- Mn3Re3Cd2Ge4 (space group Cmmm): DFT-HSE06 calculated VBM–CBM gap 0.00 eV
- Li2Pb2S3 (space group C2/m): DFT-PBEsol calculated VBM–CBM gap 0.55 eV
- monoclinic barium gold nitride (Ba2AuN2) (space group C2/c), (010) surface plane, slab thickness = 6.4 Å: DFT-r2SCAN (remark: doubtful: the cells may differ in a second way, such as a distortion that only some of them made, so their differences needn't come from the stated change) calculated VBM–CBM gap 0.00 eV
- AgCd2AlSe4 (space group I-42m), (100) surface, 15.0 Å film: HISS calculated VBM–CBM gap 2.07 eV
- TiTa<sub>2</sub>Ge<sub>2</sub>(100) (space group P4/mbm), 13.4 Å slab: DFT-PBEsol calculated VBM–CBM gap 0.00 eV
- Ta<sub>7</sub>NbN<sub>8</sub> (space group P-6m2): HSE12s calculated VBM–CBM gap 0.00 eV
- Zr3PtPd2Al3 (space group P-62m), (10-10) surface, 17.9 Å film: HISS calculated VBM–CBM gap 0.00 eV
- GaAl<sub>2</sub>AsSb<sub>2</sub>(100) (space group I-4m2), 6.4 Å slab: DFT-HSE06 calculated VBM–CBM gap 0.46 eV